DFT results

Within one-shot HSE06 on r2SCAN+rVV10 orbitals and geometries, an unsupported 6-cation-layer (100) slab cleaved from ferroelectric o-HfO2 (Pca21) (polar axis c, 1×2 cell, bare, doped with 2 N for O and 1 O vacancy per 51 Å² cell, dopants in the outermost cation layer) (remark: the same calculation in r2SCAN+rVV10 missed its lab check; the doped film is only metastable; the doped film is only metastable with the dopants in the middle) is found to have a segregation energy from the film's middle (negative if favorable) of -0.561 eV per N.